First-principles data

[DFT-r2SCAN] Hf2Mn2Fe2Si5 (Ibam): formation energy = -0.5 eV per atom
[r2SCAN+rVV10] MoCrGaTe4 (C2/m): density = 6.58 g/cm³, energy above competing phases = 123 meV/atom, cohesive energy = 3.52 eV/atom, states at Fermi level = 0.07 per eV per atom
[DFT-r2SCAN] Ti13Mn5Cu6O4 (Cm): net magnetic moment = 0.1 μB per atom
[r2SCAN+rVV10] ZnCoTiSb2 (Pm): density = 6.89 g/cm³, energy above competing phases = 53 meV/atom, cohesive energy = 3.81 eV/atom, states at Fermi level = 0.09 per eV per atom
[DFT-r2SCAN] Pd4Co12N3 (I4/mmm): volume = 11 Å³ per atom
[r2SCAN+rVV10] Ta3FeN6 (C2/m): formation energy = -1.0 eV per atom
[a learned potential, on a structure that the potential relaxed and DFT didn't] NaHgAs (Pnma): volume by a learned potential, on a structure that it relaxed and DFT didn't = 24.00 Å³ per atom, formation energy by a learned potential, on a structure that it relaxed and DFT didn't = -0.251 eV per atom, energy above rivals by a learned potential, on a structure that it relaxed and DFT didn't = 61 meV per atom
[DFT-r2SCAN] HgAg5Ti (P4/mmm): volume = 20 Å³ per atom